| Crystal | Case | Method | Mean Ga bond length [angstrom] |
|---|---|---|---|
| wurtzite GaN co-doped with Mg (8.33% of cation sites) and Sn (8.33% of cation sites) | zero pressure, one Ga40Mg4Sn4N48 SQS | r2SCAN+rVV10 | 1.948 |